Relaxed structures from a DFT study of the reaction O-Cu(dmap)* + H2O → O-Cu(OH)* + Hdmap (co-reactant's ligand exchange; following O-H* + Cu(dmap)2 → O-Cu(dmap)* + Hdmap; the grafted Cu is bonded to one O and one OH of the surface; dmap = 1-dimethylamino-2-propoxo) on α-cristobalite SiO2(101) with 4.9 single silanols per nm²

They can include metastable forms and reference structures, such as a clean host or a free molecule. Learned potentials proposed many of the starting structures, and made any amorphous part.

A slab (C5CuH29NO66Si32, net moment 1 μB), relaxed in r2SCAN+rVV10 with the first 40 atoms held:
134
Lattice="12.8567 0 0 -2.0524 12.6918 0 0 0 25" pbc="T T F"
H 7.08 2.814 6
H 3.353 5.987 6
H -0.375 9.16 6
H 8.755 12.333 6
H 1.73 0.184 6.474
H 10.859 3.357 6.474
H 7.132 6.53 6.474
H 3.405 9.703 6.474
O 5.86 1.102 7.332
O 2.133 4.275 7.332
O 11.262 7.448 7.332
O 7.535 10.621 7.332
Si 6.589 2.542 7.355
Si 2.862 5.715 7.355
Si -0.866 8.888 7.355
Si 8.264 12.061 7.355
Si 2.254 0.294 7.843
O 9.266 0.518 7.774
Si 11.383 3.467 7.843
O 5.539 3.691 7.774
Si 7.656 6.64 7.843
O 1.812 6.864 7.774
Si 3.929 9.813 7.843
O 10.942 10.037 7.774
O 0 2.816 7.898
O 9.129 5.989 7.898
O 5.402 9.162 7.898
O 1.675 12.335 7.898
Si 5.232 0.017 8.345
O 2.383 1.84 8.29
Si 1.505 3.19 8.345
O 11.512 5.013 8.29
Si 10.634 6.363 8.345
O 7.785 8.186 8.29
Si 6.907 9.536 8.345
O 4.058 11.358 8.29
O 7.806 2.577 8.414
O 4.078 5.75 8.414
O 0.351 8.923 8.414
O 9.48 12.096 8.414
Si 1.649 8.068 8.849
Si 10.782 11.242 8.843
Si 9.099 1.715 8.854
O 10.407 2.668 8.866
Si 5.377 4.889 8.861
O 6.681 5.846 8.866
O 2.959 9.013 8.864
O -0.775 12.198 8.866
O 5.284 0.712 9.791
O 1.517 3.817 9.838
O 10.646 6.984 9.835
O 6.953 10.149 9.836
O 8.873 1.12 10.34
O 10.605 10.665 10.341
O 5.187 4.326 10.368
O 1.426 7.521 10.352
O 1.949 11.568 11.107
Si 4.679 0.339 11.231
O 0.083 2.159 11.276
Si 0.908 3.552 11.307
O 9.317 5.27 11.316
Si 10.053 6.711 11.309
O 5.638 8.414 11.312
Si 6.369 9.861 11.308
O 3.572 1.441 11.638
O -0.061 4.764 11.74
O 9.023 7.895 11.7
O 5.31 11.021 11.68
Si -1.676 10.854 11.836
Si 9.427 1.26 11.854
Si 5.695 4.438 11.906
O 3.468 7.03 11.948
Si 2.004 7.694 11.853
O 10.905 0.616 11.955
O -0.186 10.267 12.005
O 7.189 3.855 12.068
O 5.879 0.42 12.302
Si 12.406 1.063 12.342
O 9.556 2.815 12.274
O 2.164 9.235 12.309
Si 1.368 10.651 12.325
O -1.589 12.412 12.279
O 2.105 3.491 12.395
Si 8.73 4.201 12.394
O 5.763 5.976 12.402
O 11.254 6.776 12.388
Si 4.981 7.386 12.385
O 7.563 9.921 12.4
Si 3.396 2.587 12.753
O 4.692 3.552 12.83
Si -0.289 5.948 12.826
Si 8.886 9.078 12.801
O 10.187 10.046 12.828
Si 5.079 12.202 12.767
O 8.45 0.442 12.857
O 0.998 6.928 12.861
O 1.621 11.433 13.697
O 12.521 1.679 13.834
O 8.855 4.818 13.891
O 5.112 8.014 13.881
H 4.927 8.952 14.002
O 3.08 1.795 14.169
H 9.746 4.978 14.224
O 4.694 11.532 14.202
O -0.627 5.392 14.307
O 8.786 8.512 14.316
H -0.688 9.249 14.306
H 3.73 11.52 14.316
H 0.119 1.083 14.533
H 8.077 7.891 14.503
H 0.533 2.905 14.665
Cu 0.323 12.296 14.673
H 2.509 2.332 14.759
H 0.04 4.841 14.759
H 0.999 9.157 14.86
C -0.031 9.316 15.17
O 1.088 3.451 15.273
H 10.68 10.664 15.299
O 1 0.467 15.583
H 9.164 12.539 15.622
N -0.159 10.643 15.797
H -0.317 8.541 15.891
H 0.886 3.085 16.141
C -1.566 10.901 16.173
C -1.742 12.367 16.536
C 11.694 0.043 16.584
H 1.774 10.558 16.597
H 11.571 1.102 16.816
C 0.757 10.731 16.947
H 10.992 10.232 16.991
H 0.698 11.717 17.404
H 9.124 12.155 17.351
H -1.304 12.552 17.529
H 0.499 9.971 17.694

A slab (C5CuH29NO66Si32, net moment 1 μB), relaxed in r2SCAN+rVV10 with the first 40 atoms held:
134
Lattice="12.8567 0 0 -2.0524 12.6918 0 0 0 25" pbc="T T F"
H 7.08 2.814 6
H 3.353 5.987 6
H -0.375 9.16 6
H 8.755 12.333 6
H 1.73 0.184 6.474
H 10.859 3.357 6.474
H 7.132 6.53 6.474
H 3.405 9.703 6.474
O 5.86 1.102 7.332
O 2.133 4.275 7.332
O 11.262 7.448 7.332
O 7.535 10.621 7.332
Si 6.589 2.542 7.355
Si 2.862 5.715 7.355
Si -0.866 8.888 7.355
Si 8.264 12.061 7.355
Si 2.254 0.294 7.843
O 9.266 0.518 7.774
Si 11.383 3.467 7.843
O 5.539 3.691 7.774
Si 7.656 6.64 7.843
O 1.812 6.864 7.774
Si 3.929 9.813 7.843
O 10.942 10.037 7.774
O 0 2.816 7.898
O 9.129 5.989 7.898
O 5.402 9.162 7.898
O 1.675 12.335 7.898
Si 5.232 0.017 8.345
O 2.383 1.84 8.29
Si 1.505 3.19 8.345
O 11.512 5.013 8.29
Si 10.634 6.363 8.345
O 7.785 8.186 8.29
Si 6.907 9.536 8.345
O 4.058 11.358 8.29
O 7.806 2.577 8.414
O 4.078 5.75 8.414
O 0.351 8.923 8.414
O 9.48 12.096 8.414
Si 1.647 8.062 8.845
Si 10.785 11.24 8.847
Si 9.105 1.715 8.863
O 10.406 2.674 8.864
Si 5.378 4.894 8.851
O 6.681 5.849 8.864
O 2.951 9.017 8.864
O -0.777 12.202 8.863
O 5.201 0.694 9.81
O 1.522 3.847 9.812
O 10.643 7.005 9.828
O 6.939 10.176 9.825
O 1.431 7.437 10.317
O 10.645 10.646 10.342
O 8.939 1.137 10.369
O 5.197 4.333 10.356
Si 4.603 0.464 11.29
O 0.071 2.225 11.283
Si 0.862 3.633 11.259
O 9.28 5.352 11.326
Si 10.023 6.789 11.299
O 5.481 8.56 11.288
Si 6.296 9.959 11.284
O 1.81 11.722 11.318
O -0.152 4.843 11.59
O 9 7.989 11.649
O 5.286 11.175 11.613
O 3.574 1.65 11.7
Si 1.983 7.662 11.819
Si 9.444 1.331 11.903
Si 5.719 4.554 11.874
Si -1.691 10.886 11.856
O 3.446 7.003 11.995
O 10.923 0.723 12.131
O 7.18 3.914 12.086
O 2.151 9.229 12.13
O -0.229 10.266 12.141
O -1.585 12.457 12.206
O 5.84 0.547 12.325
O 9.549 2.899 12.272
O 5.846 6.116 12.262
Si 12.471 1.129 12.39
O 2.051 3.698 12.352
Si 8.717 4.277 12.407
O 11.216 6.856 12.396
Si 4.956 7.458 12.355
O 7.472 9.964 12.396
Si 1.345 10.608 12.418
Si -0.342 5.961 12.746
Si 3.366 2.857 12.76
O 4.672 3.791 12.846
O 0.951 6.931 12.837
Si 8.82 9.147 12.775
O 10.097 10.141 12.821
Si 5.04 12.307 12.75
O 8.415 0.538 12.884
O -0.056 1.763 13.844
O 8.839 4.888 13.905
O 5.137 8.031 13.867
O 1.725 11.091 13.892
H 4.944 8.959 14.037
H 3.676 11.316 14.129
H 9.729 5.071 14.229
O -0.671 5.245 14.172
O 4.62 11.583 14.155
O 3.074 2.302 14.274
H -0.322 4.358 14.313
O 8.722 8.541 14.275
H -0.942 9.091 14.292
H 0.302 1.119 14.541
H 2.135 2.162 14.464
H 7.986 7.95 14.459
H 0.634 8.727 15.022
Cu 0.489 11.875 15.045
C -0.398 9.005 15.229
H 10.512 10.616 15.213
H 3.869 1.251 15.364
H 4.911 0.113 15.459
H 9.191 12.649 15.46
O 1.089 0.233 15.573
O 4.066 0.406 15.825
H -0.867 8.226 15.842
N -0.422 10.293 15.939
C 11.048 10.767 16.152
C 11.69 0.118 16.445
C -1.806 12.254 16.49
H 11.698 1.189 16.647
H 10.559 10.165 16.929
H 1.337 9.855 16.997
C 0.315 10.167 17.209
H 9.006 12.323 17.19
H -1.411 12.399 17.509
H 0.337 11.122 17.731
H -0.163 9.416 17.851

A slab (C5CuH29NO66Si32, net moment 1 μB), relaxed in r2SCAN+rVV10 with the first 40 atoms held:
134
Lattice="12.8567 0 0 -2.0524 12.6918 0 0 0 25" pbc="T T F"
H 7.08 2.814 6
H 3.353 5.987 6
H -0.375 9.16 6
H 8.755 12.333 6
H 1.73 0.184 6.474
H 10.859 3.357 6.474
H 7.132 6.53 6.474
H 3.405 9.703 6.474
O 5.86 1.102 7.332
O 2.133 4.275 7.332
O 11.262 7.448 7.332
O 7.535 10.621 7.332
Si 6.589 2.542 7.355
Si 2.862 5.715 7.355
Si -0.866 8.888 7.355
Si 8.264 12.061 7.355
Si 2.254 0.294 7.843
O 9.266 0.518 7.774
Si 11.383 3.467 7.843
O 5.539 3.691 7.774
Si 7.656 6.64 7.843
O 1.812 6.864 7.774
Si 3.929 9.813 7.843
O 10.942 10.037 7.774
O 0 2.816 7.898
O 9.129 5.989 7.898
O 5.402 9.162 7.898
O 1.675 12.335 7.898
Si 5.232 0.017 8.345
O 2.383 1.84 8.29
Si 1.505 3.19 8.345
O 11.512 5.013 8.29
Si 10.634 6.363 8.345
O 7.785 8.186 8.29
Si 6.907 9.536 8.345
O 4.058 11.358 8.29
O 7.806 2.577 8.414
O 4.078 5.75 8.414
O 0.351 8.923 8.414
O 9.48 12.096 8.414
Si 1.648 8.065 8.85
Si 10.782 11.24 8.843
Si 9.107 1.716 8.861
O 10.407 2.676 8.864
Si 5.378 4.894 8.853
O 6.681 5.848 8.865
O 2.953 9.017 8.864
O -0.776 12.199 8.864
O 5.221 0.663 9.824
O 1.511 3.841 9.815
O 10.648 7.007 9.826
O 6.942 10.175 9.823
O 1.435 7.479 10.339
O 10.605 10.647 10.333
O 8.955 1.134 10.365
O 5.193 4.339 10.361
Si 4.609 0.435 11.3
O 0.102 2.208 11.327
Si 0.873 3.625 11.271
O 9.284 5.337 11.305
Si 10.017 6.778 11.29
O 5.474 8.552 11.271
Si 6.287 9.954 11.275
O 1.796 11.705 11.333
O -0.151 4.825 11.609
O 8.979 7.966 11.636
O 5.287 11.175 11.602
O 3.594 1.649 11.662
Si -1.718 10.857 11.843
Si 9.453 1.329 11.9
Si 5.716 4.553 11.88
Si 1.972 7.69 11.851
O 3.434 7.028 12.02
O 10.932 0.724 12.148
O 7.181 3.919 12.082
O -0.261 10.215 12.078
O 2.126 9.245 12.232
O -1.593 12.421 12.226
O 9.553 2.897 12.271
O 2.078 3.702 12.345
O 5.828 6.115 12.277
O 5.824 0.504 12.364
Si 12.484 1.103 12.416
Si 8.72 4.274 12.398
O 11.204 6.844 12.393
Si 4.952 7.468 12.36
O 7.457 9.95 12.393
Si 1.282 10.621 12.445
Si 3.383 2.835 12.74
Si -0.351 5.956 12.75
O 0.938 6.926 12.845
Si 8.795 9.119 12.763
O 10.077 10.107 12.811
Si 5.053 12.29 12.759
O 8.42 0.538 12.867
O 4.684 3.772 12.856
O -0.025 1.713 13.883
O 8.847 4.897 13.891
O 5.161 8.062 13.861
O 1.513 11.181 13.917
H 4.955 8.991 14.021
O 3.04 2.226 14.224
H 9.737 5.086 14.21
O -0.69 5.255 14.184
H -0.955 8.937 14.224
O 4.734 11.538 14.168
H 2.081 2.107 14.326
H -0.326 4.377 14.342
O 8.688 8.505 14.26
H 7.921 7.952 14.443
H 3.786 11.506 14.374
H 0.168 1.036 14.611
H 0.587 8.647 15.054
H 10.337 10.323 15.105
Cu 0.192 11.753 15.076
C -0.473 8.853 15.196
H 8.957 12.295 15.176
H 3.695 1.083 15.385
O 0.769 0.026 15.681
H -0.933 8.028 15.752
N -0.627 10.116 15.934
O 3.592 0.393 16.075
C 10.8 10.486 16.076
C 9.238 12.429 16.224
H 11.195 0.794 16.475
C 10.664 11.957 16.454
H 3.024 0.821 16.725
H 10.31 9.824 16.802
H 8.534 11.864 16.839
H 1.101 9.807 17.086
C 0.042 10.01 17.241
H -1.95 12.088 17.522
H -0.399 9.194 17.827
H -0.066 10.941 17.795

A slab (C5CuH29NO66Si32, net moment 1 μB), relaxed in r2SCAN+rVV10 with the first 40 atoms held:
134
Lattice="12.8567 0 0 -2.0524 12.6918 0 0 0 25" pbc="T T F"
H 7.08 2.814 6
H 3.353 5.987 6
H -0.375 9.16 6
H 8.755 12.333 6
H 1.73 0.184 6.474
H 10.859 3.357 6.474
H 7.132 6.53 6.474
H 3.405 9.703 6.474
O 5.86 1.102 7.332
O 2.133 4.275 7.332
O 11.262 7.448 7.332
O 7.535 10.621 7.332
Si 6.589 2.542 7.355
Si 2.862 5.715 7.355
Si -0.866 8.888 7.355
Si 8.264 12.061 7.355
Si 2.254 0.294 7.843
O 9.266 0.518 7.774
Si 11.383 3.467 7.843
O 5.539 3.691 7.774
Si 7.656 6.64 7.843
O 1.812 6.864 7.774
Si 3.929 9.813 7.843
O 10.942 10.037 7.774
O 0 2.816 7.898
O 9.129 5.989 7.898
O 5.402 9.162 7.898
O 1.675 12.335 7.898
Si 5.232 0.017 8.345
O 2.383 1.84 8.29
Si 1.505 3.19 8.345
O 11.512 5.013 8.29
Si 10.634 6.363 8.345
O 7.785 8.186 8.29
Si 6.907 9.536 8.345
O 4.058 11.358 8.29
O 7.806 2.577 8.414
O 4.078 5.75 8.414
O 0.351 8.923 8.414
O 9.48 12.096 8.414
Si 1.652 8.069 8.847
Si 9.098 1.716 8.855
O 10.407 2.668 8.868
Si 5.374 4.892 8.85
O 6.683 5.841 8.867
O 2.958 9.018 8.862
Si 10.782 11.24 8.851
O -0.775 12.197 8.865
O 5.292 0.7 9.795
O 10.679 6.96 9.845
O 6.955 10.167 9.826
O 1.5 3.792 9.852
O 8.857 1.145 10.349
O 5.134 4.338 10.35
O 1.459 7.505 10.342
O 10.61 10.67 10.356
O 1.893 11.598 11.125
Si 4.668 0.346 11.231
O 0.119 2.123 11.333
Si 0.908 3.539 11.337
O 9.326 5.257 11.328
Si 10.102 6.685 11.324
O 5.641 8.404 11.259
Si 6.356 9.858 11.286
O 3.597 1.491 11.613
O 9.055 7.866 11.684
O 5.287 11.001 11.669
O -0.066 4.743 11.772
Si 2.023 7.699 11.846
O 10.891 0.622 11.934
Si 9.408 1.247 11.867
O 7.181 3.815 11.92
Si 5.699 4.445 11.86
Si -1.687 10.828 11.865
O 3.492 7.035 11.978
O -0.197 10.244 12.039
O 5.864 0.403 12.31
O 2.19 9.249 12.268
Si 1.358 10.642 12.339
O -1.618 12.38 12.336
Si 12.386 1.038 12.384
O 9.514 2.791 12.355
O 2.124 3.507 12.413
Si 8.69 4.181 12.353
O 5.822 5.981 12.365
O 11.264 6.718 12.437
Si 5.018 7.383 12.359
O 7.553 9.904 12.374
Si 3.428 2.625 12.739
O 4.718 3.592 12.829
O 1.006 6.956 12.839
Si 8.861 9.042 12.778
O 10.169 9.995 12.838
Si 5.057 12.175 12.766
O 8.437 0.405 12.855
Si -0.239 5.923 12.889
O 1.632 11.383 13.728
O 5.226 8.031 13.844
O 12.387 1.639 13.88
O 8.774 4.746 13.884
H 8.696 5.692 14.044
H 4.894 8.925 13.991
O 3.202 1.794 14.148
O 4.672 11.492 14.194
O 8.626 8.39 14.254
H 3.704 11.467 14.298
O -0.3 5.422 14.4
H 7.701 8.346 14.521
H 0.205 1.306 14.557
H -1.081 9.605 14.602
H 11.29 2.801 14.749
H 11.931 4.725 14.735
Cu 0.437 12.42 14.678
H 2.586 2.155 14.805
H 10.097 3.787 14.905
H 0.629 9.249 14.931
O 10.956 3.545 15.283
C -0.31 9.581 15.368
O 1.277 0.826 15.57
H 10.672 11.236 15.757
N -0.135 10.924 15.948
H -0.609 8.876 16.152
H 11.51 0.605 16.286
H 1.855 10.548 16.474
C -1.412 11.43 16.506
C 0.734 0.238 16.74
C 0.938 10.885 16.956
C 12.234 0.832 17.07
H 12.306 1.916 17.158
H -1.666 10.877 17.421
H 1.099 11.874 17.381
H 1.414 0.436 17.583
H 0.675 10.187 17.759
H 11.86 0.433 18.015

A slab (C5CuH27NO65Si32, net moment 1 μB), relaxed in r2SCAN+rVV10 with the first 40 atoms held:
131
Lattice="12.8567 0 0 -2.0524 12.6918 0 0 0 25" pbc="T T F"
H 7.08 2.814 6
H 3.353 5.987 6
H -0.375 9.16 6
H 8.755 12.333 6
H 1.73 0.184 6.474
H 10.859 3.357 6.474
H 7.132 6.53 6.474
H 3.405 9.703 6.474
O 5.86 1.102 7.332
O 2.133 4.275 7.332
O 11.262 7.448 7.332
O 7.535 10.621 7.332
Si 6.589 2.542 7.355
Si 2.862 5.715 7.355
Si -0.866 8.888 7.355
Si 8.264 12.061 7.355
Si 2.254 0.294 7.843
O 9.266 0.518 7.774
Si 11.383 3.467 7.843
O 5.539 3.691 7.774
Si 7.656 6.64 7.843
O 1.812 6.864 7.774
Si 3.929 9.813 7.843
O 10.942 10.037 7.774
O 0 2.816 7.898
O 9.129 5.989 7.898
O 5.402 9.162 7.898
O 1.675 12.335 7.898
Si 5.232 0.017 8.345
O 2.383 1.84 8.29
Si 1.505 3.19 8.345
O 11.512 5.013 8.29
Si 10.634 6.363 8.345
O 7.785 8.186 8.29
Si 6.907 9.536 8.345
O 4.058 11.358 8.29
O 7.806 2.577 8.414
O 4.078 5.75 8.414
O 0.351 8.923 8.414
O 9.48 12.096 8.414
Si 9.099 1.716 8.857
O 10.407 2.669 8.866
Si 5.375 4.892 8.852
O 6.681 5.844 8.866
Si 1.65 8.068 8.853
O 2.958 9.015 8.863
Si 10.781 11.243 8.853
O -0.772 12.194 8.864
O 5.276 0.686 9.803
O 1.545 3.808 9.835
O 10.668 6.961 9.846
O 6.944 10.161 9.83
O 8.863 1.142 10.35
O 5.145 4.336 10.352
O 1.443 7.52 10.358
O 10.593 10.709 10.37
Si 4.645 0.348 11.241
O 0.098 2.114 11.221
O 1.879 11.592 11.16
Si 0.89 3.524 11.28
O 9.253 5.297 11.326
Si 10.059 6.702 11.315
O 5.571 8.439 11.267
Si 6.318 9.878 11.283
O 3.569 1.497 11.609
O -0.109 4.735 11.643
O 5.271 11.047 11.647
O 9.054 7.919 11.666
Si 9.392 1.285 11.875
Si 5.674 4.465 11.875
Si 1.967 7.696 11.88
Si -1.73 10.883 11.887
O 10.875 0.662 11.982
O 7.148 3.836 11.999
O 3.441 7.054 12.032
O -0.247 10.287 12.069
O 5.833 0.424 12.327
O 9.494 2.834 12.324
O 2.098 9.239 12.336
Si 12.378 1.112 12.366
O 2.061 3.497 12.405
Si 8.669 4.22 12.395
O 5.779 6.009 12.356
O 11.226 6.699 12.434
Si 4.976 7.409 12.375
O 7.503 9.91 12.386
Si 1.31 10.66 12.379
O -1.653 12.43 12.379
Si 3.385 2.637 12.726
O 4.656 3.626 12.821
Si -0.29 5.858 12.802
O 0.946 6.899 12.847
Si 8.829 9.073 12.778
Si 5.042 12.205 12.762
O 8.411 0.445 12.857
O 10.116 10.054 12.853
O 12.461 1.876 13.783
O 1.577 11.414 13.762
O 8.8 4.791 13.906
O 5.212 8.05 13.859
H 4.911 8.955 14.006
O 3.166 1.816 14.144
H 8.851 5.738 14.061
O 8.615 8.4 14.247
O 4.672 11.497 14.183
H -0.649 4.225 14.262
O -0.406 5.159 14.255
H 3.708 11.487 14.311
H 0.191 1.492 14.503
H 7.69 8.289 14.497
H -1.142 9.656 14.608
Cu 0.375 12.479 14.682
H 2.559 2.194 14.8
H 0.562 9.321 14.988
C -0.392 9.651 15.395
O 1.22 0.909 15.562
H 10.578 11.325 15.67
N -0.243 11.004 15.954
H 11.427 0.738 16.094
H -0.709 8.958 16.183
C -1.54 11.516 16.454
H 1.725 10.638 16.561
C 0.605 0.324 16.693
C 12.09 0.926 16.94
C 0.793 10.987 17.001
H 12.176 2.005 17.073
H 11.017 10.965 17.356
H 0.941 11.986 17.407
H 1.23 0.513 17.581
H 11.638 0.504 17.84
H 0.499 10.309 17.812

A slab (CuH16O65Si32, net moment 1 μB), relaxed in r2SCAN+rVV10 with the first 40 atoms held:
114
Lattice="12.8567 0 0 -2.0524 12.6918 0 0 0 25" pbc="T T F"
H 7.08 2.814 6
H 3.353 5.987 6
H -0.375 9.16 6
H 8.755 12.333 6
H 1.73 0.184 6.474
H 10.859 3.357 6.474
H 7.132 6.53 6.474
H 3.405 9.703 6.474
O 5.86 1.102 7.332
O 2.133 4.275 7.332
O 11.262 7.448 7.332
O 7.535 10.621 7.332
Si 6.589 2.542 7.355
Si 2.862 5.715 7.355
Si -0.866 8.888 7.355
Si 8.264 12.061 7.355
Si 2.254 0.294 7.843
O 9.266 0.518 7.774
Si 11.383 3.467 7.843
O 5.539 3.691 7.774
Si 7.656 6.64 7.843
O 1.812 6.864 7.774
Si 3.929 9.813 7.843
O 10.942 10.037 7.774
O 0 2.816 7.898
O 9.129 5.989 7.898
O 5.402 9.162 7.898
O 1.675 12.335 7.898
Si 5.232 0.017 8.345
O 2.383 1.84 8.29
Si 1.505 3.19 8.345
O 11.512 5.013 8.29
Si 10.634 6.363 8.345
O 7.785 8.186 8.29
Si 6.907 9.536 8.345
O 4.058 11.358 8.29
O 7.806 2.577 8.414
O 4.078 5.75 8.414
O 0.351 8.923 8.414
O 9.48 12.096 8.414
Si 5.378 4.894 8.849
Si 9.102 1.716 8.853
O 10.408 2.67 8.865
O 6.681 5.847 8.866
Si 1.648 8.065 8.857
O 2.954 9.016 8.864
Si 10.779 11.242 8.852
O -0.771 12.192 8.864
O 5.26 0.656 9.827
O 1.559 3.814 9.83
O 10.648 6.989 9.833
O 6.948 10.158 9.83
O 8.88 1.13 10.34
O 5.182 4.32 10.348
O 1.435 7.51 10.36
O 10.57 10.712 10.361
O 0.128 2.098 11.208
O 1.868 11.583 11.233
Si 4.654 0.329 11.278
Si 0.887 3.523 11.261
O 9.27 5.297 11.287
Si 10.03 6.728 11.302
O 5.512 8.486 11.268
Si 6.316 9.893 11.286
O -0.137 4.712 11.61
O 5.295 11.096 11.627
O 3.585 1.487 11.676
O 9.015 7.924 11.677
Si 9.427 1.297 11.856
Si 5.711 4.504 11.867
Si 1.949 7.648 11.891
Si -1.753 10.865 11.881
O 10.903 0.658 11.981
O 3.432 7.028 12.029
O -0.279 10.229 12.012
O 7.173 3.865 12.057
O 9.553 2.856 12.254
O 5.8 6.051 12.303
O 5.822 0.396 12.388
Si 12.41 1.096 12.356
O 2.063 3.526 12.387
Si 8.713 4.232 12.381
O 11.223 6.73 12.395
Si 4.96 7.429 12.37
O 2.059 9.192 12.364
O 7.479 9.896 12.402
Si 1.253 10.595 12.381
O -1.617 12.418 12.358
Si 3.406 2.705 12.706
O 8.424 0.502 12.847
O 4.67 3.683 12.811
Si -0.343 5.834 12.766
O 0.945 6.811 12.843
Si 8.817 9.074 12.81
O 10.084 10.076 12.846
Si 5.085 12.221 12.774
O 12.531 1.876 13.767
O 1.435 11.337 13.802
O 8.81 4.849 13.874
O 5.186 8.022 13.865
H 5.003 8.951 14.04
O 3.194 1.948 14.183
H -0.512 4.123 14.185
O -0.644 5.082 14.174
H 9.683 5.057 14.227
O 4.823 11.489 14.204
O 8.683 8.459 14.296
Cu 2.59 0.051 14.437
H 0.204 1.439 14.497
H 7.902 7.931 14.485
H 3.895 11.468 14.467
H 2.67 2.399 14.86
O 1.297 0.793 15.486
H 0.907 0.18 16.115

A slab (CuH16O65Si32, net moment 1 μB), relaxed in r2SCAN+rVV10 with the first 40 atoms held:
114
Lattice="12.8567 0 0 -2.0524 12.6918 0 0 0 25" pbc="T T F"
H 7.08 2.814 6
H 3.353 5.987 6
H -0.375 9.16 6
H 8.755 12.333 6
H 1.73 0.184 6.474
H 10.859 3.357 6.474
H 7.132 6.53 6.474
H 3.405 9.703 6.474
O 5.86 1.102 7.332
O 2.133 4.275 7.332
O 11.262 7.448 7.332
O 7.535 10.621 7.332
Si 6.589 2.542 7.355
Si 2.862 5.715 7.355
Si -0.866 8.888 7.355
Si 8.264 12.061 7.355
Si 2.254 0.294 7.843
O 9.266 0.518 7.774
Si 11.383 3.467 7.843
O 5.539 3.691 7.774
Si 7.656 6.64 7.843
O 1.812 6.864 7.774
Si 3.929 9.813 7.843
O 10.942 10.037 7.774
O 0 2.816 7.898
O 9.129 5.989 7.898
O 5.402 9.162 7.898
O 1.675 12.335 7.898
Si 5.232 0.017 8.345
O 2.383 1.84 8.29
Si 1.505 3.19 8.345
O 11.512 5.013 8.29
Si 10.634 6.363 8.345
O 7.785 8.186 8.29
Si 6.907 9.536 8.345
O 4.058 11.358 8.29
O 7.806 2.577 8.414
O 4.078 5.75 8.414
O 0.351 8.923 8.414
O 9.48 12.096 8.414
Si 5.378 4.894 8.849
Si 9.102 1.716 8.852
O 10.408 2.67 8.865
O 6.681 5.847 8.866
Si 1.648 8.065 8.857
O 2.955 9.016 8.864
Si 10.779 11.243 8.852
O -0.77 12.192 8.864
O 5.261 0.656 9.827
O 1.56 3.814 9.83
O 10.648 6.988 9.834
O 6.948 10.158 9.83
O 8.88 1.129 10.34
O 5.181 4.319 10.347
O 1.436 7.512 10.361
O 10.568 10.714 10.362
O 0.133 2.094 11.207
O 1.873 11.579 11.232
Si 4.657 0.326 11.278
Si 0.889 3.52 11.261
O 9.271 5.295 11.286
Si 10.032 6.725 11.302
O 5.515 8.483 11.268
Si 6.318 9.891 11.286
O -0.136 4.708 11.612
O 5.296 11.093 11.631
O 3.586 1.482 11.676
O 9.017 7.921 11.678
Si 9.429 1.296 11.855
Si 5.711 4.5 11.866
Si 1.95 7.648 11.892
Si -1.752 10.864 11.88
O 10.905 0.657 11.978
O 3.433 7.029 12.029
O -0.278 10.228 12.006
O 7.174 3.863 12.053
O 9.555 2.855 12.255
O 5.799 6.048 12.304
O 5.826 0.395 12.387
Si 12.411 1.095 12.356
O 2.066 3.524 12.387
Si 8.713 4.23 12.38
O 11.224 6.727 12.394
Si 4.962 7.427 12.37
O 2.058 9.191 12.37
O 7.482 9.895 12.402
Si 1.253 10.595 12.38
O -1.616 12.416 12.362
Si 3.408 2.701 12.706
O 8.427 0.499 12.847
O 4.672 3.678 12.811
Si -0.341 5.831 12.767
O 0.946 6.807 12.843
Si 8.819 9.072 12.811
O 10.087 10.073 12.846
Si 5.088 12.22 12.775
O 12.529 1.876 13.766
O 1.428 11.343 13.799
O 8.807 4.849 13.873
O 5.189 8.019 13.865
H 5.004 8.947 14.042
O 3.192 1.942 14.182
H -0.513 4.121 14.186
O -0.641 5.08 14.176
H 9.678 5.058 14.226
O 4.827 11.492 14.207
O 8.684 8.458 14.298
Cu 2.573 0.048 14.439
H 0.2 1.439 14.499
H 7.903 7.931 14.486
H 3.9 11.469 14.472
H 2.668 2.395 14.859
O 1.288 0.802 15.491
H 0.894 0.193 16.121
